PBE+U gives Cs3Gd2Cl6Br3 (R-3c) a largest spin moment on one atom of 6.860 μB.
In experiments on Co3O4 (Fd-3m), the ordered moment is 3.4 μB (spinel, for Co, neutron diffraction). revPBE gives Co3O4 (Fd-3m) (remark: not the ground state) a largest spin moment on one atom of 2.265 μB.
HSEsol predicts that chromium orthoniobate (Pmn21) has a largest spin moment on one atom of 2.347 μB.
DFT-PBE predicts that Ba2CuCrF8 (Fmmm) has a largest spin moment on one atom of 3.456 μB.
DFT-r2SCAN gives gadolinium sesquioxide (P-4m2) a largest spin moment on one atom of 6.745 μB.
DFT-PBEsol gives AgCrSSe (R3m) (under uniaxial strain of +1% in the [0001] direction) a largest spin moment on one atom of 2.708 μB, an energy relative to the unstrained cell of 0.561 meV/atom and a uniaxial stress, positive in tension of 0.983 GPa.
In experiments on RbVCl3 (P63/mmc), the ordered moment is 2.3 μB (for V, extrapolated to 0 K). DFT-PBE gives RbVCl3 (P63/mmc) a largest spin moment on one atom of 2.606 μB.
PBE+U predicts that Rb4NiO3 (P-1) has a largest spin moment on one atom of 1.610 μB.
DFT-r2SCAN predicts that Mn2TlO4 (Pnma) has a largest spin moment on one atom of 3.750 μB.
PBE+U predicts that Ca4MnO6 (R-3c) has a largest spin moment on one atom of 3.060 μB.
PBE+U predicts that EuAg5In (Pnma) has a largest spin moment on one atom of 6.740 μB.
DFT-HSE06 gives MnV2O6 (C2/m) a largest spin moment on one atom of 4.470 μB.